First-principles data

CHCOH/Co(0001) adsorption system | detailed balance with unit sticking on optB88-vdW//rev-vdW-DF2 (remark: the same calculation in rev-vdW-DF2 missed its lab check on binding energies) | log10 of the rate constant for desorption in s⁻¹ at 200 °C -15.2 | log10 of the rate constant for desorption in s⁻¹ at 300 °C -9.5 | log10 of the rate constant for desorption in s⁻¹ at 400 °C -5.4
bare Mo(110), reaction MoO2Br2 → MoOBr2* + O*, 1.12 nm² cell | rev-vdW-DF2//r2SCAN+rVV10 (remark: not checked against measurements) | ΔE_rxn (separated reactants → adsorbed products) -5.46 eV